DFT-r2SCAN run on TiV2W5 in I4/mmm finished: bulk modulus = 258 GPa
DFT-r2SCAN run on MnFe3Ni6 in P21/m finished: plasma frequency = 5.42 eV, rms Fermi velocity = 4.94 ×10⁵ m/s, resistivity times mean free path = 11.5 ×10⁻¹⁶ Ω m², lowest plasma frequency = 5.21 eV, highest plasma frequency = 5.74 eV, resistivity times mean free path along best axis = 8.33 ×10⁻¹⁶ Ω m²